Calculated properties

Q: What does rev-vdW-DF2//r²SCAN+rVV10 give for the reaction MoO2Cl2 → MoOCl2* + O* on half-monolayer Cl adsorbed in the fourfold hollows of Cu(100) (c(2×2) overlayer) (1.01 nm² cell) (remark: not checked against measurements)?
A: The reaction energy (from the separated reactants to the adsorbed products) is 1.76 eV.

Task: estimate the transition-state theory on r²SCAN+rVV10 result for the reaction [C6H6N]* + MoCl5 → Cl* + [C6H6N]MoCl4* at a full inhibitor layer of aniline (bound by aniline → C6H6N* + ½ H2; 3.3 per nm²) on Ru(101̄0) (clean surface) (0.92 nm² cell, gas at 10 Pa) (remark: not checked against measurements; each molecule is taken to wait as the bound ion; its electronic state is in doubt; r2SCAN+rVV10's magnetism here may be an artefact; the adsorbed precursor is ionized, so this holds only at about one per cell; with estimated vibrations).
Answer: Arrhenius activation energy of the reaction from the adsorbed state (400 °C) 0.67 eV, log10 of the prefactor of the reaction from the adsorbed state in s⁻¹ (400 °C) 10.9, log10 of the rate constant of the reaction from the adsorbed state in s⁻¹ (400 °C) 5.9 and log10 of the forward rate per site in s⁻¹, ignoring the reverse reaction (400 °C) 4.1

Q: What does r²SCAN+rVV10 give for (benzene)(1,3-cyclohexadiene)ruthenium adsorbed on bare TaN(100) (cubic, distorted) (1.54 nm² cell) (remark: not checked against measurements; a structure isn't fully relaxed; crowded by its periodic images; the adsorbed molecule has a nearly broken bond; the ideal slab's distortion is peculiar to this cell)?
A: The molecular adsorption energy (negative if bound) is -3.41 eV.

Q: What does optB88-vdW//r²SCAN+rVV10 give for MoCl5 adsorbed on a full inhibitor layer of butylphosphonic acid (bound by BuPO3H2 + OH* → PC4H10O3* + H2O; 3.4 per nm²), less one molecule per cell, on amorphous MoO₃ with 4.1 OH/nm² (model of the native oxide on Mo) (1.46 nm² cell) (remark: not checked against measurements; includes a rearrangement of the surface; one patch of a glass that a learned potential made; the reference layer relaxed to a lower form)?
A: The molecular adsorption energy (negative if bound) is -1.21 eV.